Calculated properties

## Ba₂Br₂CN₂ in #12, biaxially strained by -0.5% in the (001) plane
DFT-r2SCAN results
longest distance from Br to its first shell of neighbours: 4.023 Å
strain normal to the (001) plane: 0.802 %

## Au₂BrCs₃ in #71, pressurized to 3 GPa
DFT-r2SCAN results
longest distance from Br to its first shell of neighbours: 3.454 Å
change in volume: -19.69 %